First-principles data

Calculations on one impact of a neutral 25 eV Ar atom on β-Si3N4(0001) with 6.0 OH and 6.0 NH per nm² (incident along the normal, aimed at a point 0.1 Å from the highest Si atom, on a line that passes 0.96 Å from O 1.2 Å above the top and 1.84 Å from H 1.1 Å above the top, slab at 0 K, depths below the host's highest atom, negative above it) with r2SCAN molecular dynamics (remark: the total energy wasn't well conserved; one trajectory, not a mean) yield a projectile's kinetic energy 1.2 fs into the simulation of 25.01 eV, a projectile's kinetic energy 7.1 fs into the simulation of 24.85 eV, a projectile's kinetic energy 13 fs into the simulation of 23.48 eV, a projectile's kinetic energy 19.1 fs into the simulation of 17.82 eV, a projectile's kinetic energy 20.3 fs into the simulation of 16.28 eV and a projectile's kinetic energy 27.1 fs into the simulation of 10.77 eV.